Formula  System  Functional  Remark  ¹⁷O quadrupolar coupling constant C_Q [MHz]
non-crystalline Ga-Zn oxide of metal composition Ga:Zn = 5:1  O atom (bonded to 3 Ga; 2.76 Å from the defect) at an O vacancy (charge 0; the missing O was bonded to 3 Ga; nearest metals Ga at 1.6 Å, Ga at 1.6 Å, Ga at 2.9 Å, Zn at 3.7 Å and Ga at 3.7 Å)  HSE06 on r2SCAN geometries  such values missed their lab check; a learned potential made the glass  5.63
non-crystalline Ga-Zn oxide of metal composition Ga:Zn = 1:2  O atom (bonded to 1 Ga and 2 Zn; 2.62 Å from the defect) at an O vacancy with one H 3.8 Å away (charge -1; as H on metal; the missing O was bonded to 2 Ga and 1 Zn; the metals nearest to the vacant site are Zn at 1.7 Å, Ga at 1.8 Å, Zn at 2.1 Å, Zn at 2.4 Å and Zn at 2.8 Å)  LAK on r2SCAN geometries  such values missed their lab check; a learned potential made the glass; metals trap two of the electrons, and in HSE06 such forms are almost never as stable as charge +1  3.73
non-crystalline In-Ga oxide of metal composition In:Ga = 1:1  O atom (bonded to 2 In and 2 Ga; 3.58 Å from the defect) at an O vacancy (charge +2; the missing O was bonded to 2 In and 1 Ga; nearest metals In at 1.9 Å, In at 2.3 Å, Ga at 2.6 Å, Ga at 3.1 Å and In at 3.2 Å)  HSE06 on r2SCAN geometries  such values missed their lab check; a learned potential made the glass  2.75
non-crystalline In-Ga oxide of metal composition In:Ga = 3:1  O atom (bonded to 1 In and 2 Ga; 3.89 Å from the defect) at an O vacancy with one H 3.7 Å away (charge -1; as H on metal; the missing O was bonded to 2 In and 1 Ga; the metals nearest to the vacant site are In at 2.0 Å, In at 2.0 Å, In at 3.4 Å, In at 3.4 Å and In at 3.5 Å)  LAK on r2SCAN geometries  such values missed their lab check; a learned potential made the glass; metals trap two of the electrons, and in HSE06 such forms are almost never as stable as charge +1  4.67